First-principles data

Within r2SCAN ΔSCF, a S–Al defect pair (S_Si–Al_Si) in c-Si (charge +1, atom: S with 3 Si at 2.39 Å and 1 Al at 2.49 Å, part of the defect) (remark: such values missed their lab check, which had only other elements; one k-point can split like atoms by about 0.3 eV; less sure, as charge may have moved towards the hole) is found to have a S 2p BE shift referenced to the sulfur-on-silicon defect with charge 0 of 1.02 eV and a final-state screening term in ΔEB(S 2p) relative to S_Si(q = 0) of 0.27 eV.

Within PBEsol ΔSCF on r2SCAN geometries, a F–S defect pair (F_i–S_O) in low quartz (SiO2) (charge +1, atom: S with 1 F at 1.63 Å and 2 Si at 2.22 to 2.23 Å, part of the defect) (remark: such values missed their lab check, which had only other elements; less sure, as charge may have moved towards the hole) is found to have a S 2p BE shift referenced to the sulfur-on-oxygen defect with charge 0 of 4.32 eV.

Within PBEsol ΔSCF on r2SCAN geometries, S on O's site next to interstitial Li in wurtzite ZnO [P63mc] (charge +1, atom: S with 4 Zn at 2.25 to 2.27 Å and 1 Li at 2.57 Å, part of the defect) (remark: such values missed their lab check, which had only other elements) is found to have a S 2p BE shift referenced to the sulfur-on-oxygen defect with charge 0 of 0.52 eV.

A Cl-on-S substitution in 2H-WS2 (2H polytype, at the measured lattice, charge +1, atom: S with 3 W at 2.40 Å, 3.2 Å from the defect) was studied in r2SCAN ΔSCF (remark: such values missed their lab check, which had only other elements), where its change in sulfur 2p binding energy from its perfect-crystal value equals 0.54 eV, its initial-state component of the sulfur 2p XPS chemical shift, referenced to the defect-free host equals 0.53 eV and its final-state term of the S 2p CLS (referenced to the defect-free bulk) equals 0.01 eV.

Within r2SCAN ΔSCF on HSE06+D3(BJ) geometries, an S atom (bonded to 3 Mo at 2.39 Å; 1.6 Å into the monolayer MoS2 from the interface) in a stack of amorphous Al2O3 on monolayer MoS2 (remark: atoms' shifts narrowly missed their lab check; one small model of the interface) is found to have a core-level S 2p binding-energy shift (relative to the mean line inside the monolayer MoS2) of 0.00 eV.

A C–C defect pair (C_S–C_S) in molybdenite (MoS2) [P63/mmc, no. 194] (2H polytype, at the measured lattice, charge -2, atom: S with 3 Mo at 2.39 to 2.42 Å, 3.2 Å from the defect) was studied in HSE06 ΔSCF on r2SCAN geometries (remark: such values missed their lab check, which had only other elements), where its change in sulfur 2p binding energy from its perfect-crystal value equals -0.98 eV.

Within HSE06 ΔSCF on r2SCAN geometries, a S–N defect pair (S_Ge–N_Ge) in alpha-Ge (at the measured lattice, charge +1, atom: S with 3 Ge at 2.40 Å, part of the defect) (remark: such values missed their lab check, which had only other elements; one k-point can split like atoms by about 0.3 eV) is found to have a S 2p BE shift referenced to the sulfur-on-germanium defect with charge 0 of 0.47 eV.

Within HSE06 ΔSCF on r2SCAN geometries, S on O's site next to interstitial F in monoclinic HfO2 [P21/c] (charge +1, on the O site with 3 Hf at 2.04 to 2.14 Å, atom: S with 1 O at 1.72 Å and 5 Hf at 2.39 to 3.10 Å, part of the defect) (remark: such values missed their lab check, which had only other elements) is found to have a S 2p BE shift referenced to the sulfur-on-oxygen defect with charge 0 of 2.38 eV.

Within r2SCAN ΔSCF, S on N's site next to interstitial N in wurtzite GaN [P63mc] (charge 0, atom: S with 1 N at 1.64 Å and 2 Ga at 2.15 to 2.16 Å, part of the defect) (remark: such values missed their lab check, which had only other elements) is found to have a S 2p BE shift referenced to the sulfur-on-nitrogen defect with charge +1 of -0.60 eV, a S 2p initial-state CLS vs. S_N (q = +1) of -0.72 eV and a final-state screening term in ΔEB(S 2p) relative to S_N(q = +1) of 0.12 eV.

A Ga–S defect pair (Ga_i–S_O) in beta-Ga2O3 (charge +1, on the Ga site with 6 O at 1.94 to 2.08 Å and the O site with 3 Ga at 1.84 to 1.94 Å, atom: S with 4 Ga at 2.25 to 2.31 Å and 3 O at 2.85 to 2.90 Å, part of the defect) was studied in r2SCAN ΔSCF (remark: such values missed their lab check, which had only other elements), where its S 2p BE shift referenced to the sulfur-on-oxygen defect with charge 0 equals 0.71 eV, its S 2p initial-state CLS vs. S_O (q = 0) equals 0.73 eV and its final-state screening term in ΔEB(S 2p) relative to S_O(q = 0) equals -0.02 eV.

Within r2SCAN ΔSCF, S on O's site in bixbyite In2O3 [Ia-3] (charge +2, atom: S with 1 O at 1.68 Å and 3 In at 2.37 to 2.63 Å, part of the defect) (remark: such values missed their lab check, which had only other elements) is found to have a S 2p BE shift referenced to the sulfur-on-oxygen defect with charge 0 of 2.91 eV, a S 2p initial-state CLS vs. S_O (q = 0) of 2.79 eV and a final-state screening term in ΔEB(S 2p) relative to S_O(q = 0) of 0.12 eV.

Within r2SCAN ΔSCF, S on Si's site in 4H-SiC [P63mc] (4H polytype, charge -2, on the Si site with 4 C at 1.88 to 1.89 Å, atom: S with 3 C at 1.86 to 2.33 Å, part of the defect) (remark: such values missed their lab check, which had only other elements) is found to have a S 2p BE shift referenced to the sulfur-on-carbon defect with charge +2 of -3.09 eV, a S 2p initial-state CLS vs. S_C (q = +2) of -2.72 eV and a final-state screening term in ΔEB(S 2p) relative to S_C(q = +2) of -0.37 eV.

Within HSE06 ΔSCF on HSE06+D3(BJ) geometries, an S atom (bonded to 3 Mo at 2.38 to 2.41 Å and 1 Hf at 2.92 Å; 1.5 Å into the monolayer MoS2 from the interface) in a stack of a-HfO2/1L-MoS2 heterostructure (remark: atoms' shifts narrowly missed their lab check; one small model of the interface) is found to have a core-level S 2p binding-energy shift (relative to the mean line inside the monolayer MoS2) of 0.32 eV.

S on O's site in HfZrO4 [Pc] (polar orthorhombic phase, Hf and Zr in alternate (001) planes, charge +2, on the O site with 2 Hf at 2.04 to 2.13 Å and 1 Zr at 2.17 Å, atom: S with 1 O at 1.70 Å, 2 Hf at 2.40 to 2.45 Å and 2 Zr at 2.55 to 3.07 Å, part of the defect) was studied in HSE06 ΔSCF on r2SCAN geometries (remark: such values missed their lab check, which had only other elements), where its S 2p BE shift referenced to the sulfur-on-oxygen defect with charge 0 equals 3.26 eV.

Within PBEsol ΔSCF on HSE06+D3(BJ) geometries, an S atom (bonded to 3 Mo at 2.39 Å; 1.5 Å into the monolayer MoS2 from the interface) in a stack of h-BN on monolayer MoS2 (remark: atoms' shifts narrowly missed their lab check; one small model of the interface) is found to have a core-level S 2p binding-energy shift (relative to the mean line inside the monolayer MoS2) of 0.00 eV, an initial-state part of the S 2p shift (relative to the mean line inside the monolayer MoS2) of 0.00 eV and a final-state (screening) part of the S 2p shift (relative to the mean line inside the monolayer MoS2) of 0.00 eV.